First-principles data

## unsupported (111) thin film of fluorite-structured CeO$_2$ (Fm-3m) with 5 cation layers, with 5 adsorbed HF per face in a 51 Å² surface unit cell
r2SCAN+rVV10 results
remark: not checked against measurements
average metal–oxygen bond distance for surface O bonded to 4 cations: 2.35 Å
Bader partial charge averaged over surface oxygen atoms bridging 4 cations: -1.18 e
average M–H$_2$O bond length for surface H$_2$O coordinated to 1 cation: 2.56 Å
average q$_{Bader}$ of surface H$_2$O bound to 1 cation: 0.05 e
mean Bader charge on OH$_3$ at the surface with no bonds to cations: 0.79 e